Compound & Space group & System & Theory & Remark & Result \\
\hline
cubic yttria & No. 206 & Si$_\text{Y}$-N$_\text{O}$ complex, q = -2, 6-fold coordinated Y site, host Y–O bond lengths 2.25–2.33 Å & r2SCAN & - & net Bader charge of one oxygen atom located 2.0 Å from the centre of the defect -1.59 e; net Bader charge of one oxygen atom located 2.1 Å from the centre of the defect -1.59 e; avg. Bader charge (2 Y sites, 3.0 Å from defect center) 2.15 e; net Bader charge of one oxygen atom located 3.0 Å from the centre of the defect -1.43 e; net Bader charge of one yttrium atom located 3.3 Å from the centre of the defect 2.18 e; net Bader charge of one oxygen atom located 3.3 Å from the centre of the defect -1.42 e \\
InGaZnO4 & P2/m & W on In's site, Ga and Zn ordered in rows, charge +1, spin 1, on the In site with 6 O at a mean 2.19 Å, about C2h symmetry, nucleus: Zn with 4 O at 1.96 to 2.04 Å, 3.55 Å from the atom with the most spin, mean of 4 alike & r2SCAN on HSE06 geometries & sensitive to the k-mesh & quadrupole coupling constant of ⁶⁷Zn 7.52 MHz; net unpaired spin inside the atomic Voronoi polyhedron 0.002 electrons \\